DFT results

[PBE] monoclinic NaYC2O6 (space group C2), +1.6% uniaxial strain along [100], other dimensions held (remark: doubtful): me* = 2.16 mₑ
[r²SCAN] monoclinic Cs2BiSbO4 (space group C2): me* = 0.91 mₑ
[GFN1-xTB (tight binding)] WMo3S8 (space group Imm2), +5.4% shear strain between [100] and [001] (remark: doubtful: it relaxed to a cell whose proportions differ from the given one's by over 8%): me* = 0.84 mₑ
[LDA] monoclinic Sn2GeSiO8 (space group Pm): me* = 0.24 mₑ
[PBEsol] Ge4P2BrCl, two-dimensional crystal, +1.5% uniaxial strain in its plane, at right angles to a shortest lattice vector (remark: doubtful): me* = 0.61 mₑ
[AM05] monoclinic Cd4SSe2Te (space group Cm), -3% uniaxial strain along [010], other dimensions held: me* = 0.07 mₑ
[r²SCAN] orthorhombic HfGe2SiO8 (space group Pmmm): me* = 0.38 mₑ
[PBE] Ba2BiTaO6 (space group R-3), +1.6% biaxial strain in the (0001) plane: me* = 0.51 mₑ